DFT results

ScGe2SbS5, sheet, +1% biaxial strain in its plane | PBE | calculated minimum direct energy gap 0.883 eV
HfZr<sub>3</sub>O<sub>8</sub> (space group Amm2), -1% equibiaxial strain in (001) | HSE06@PBE | calculated minimum direct energy gap 6.332 eV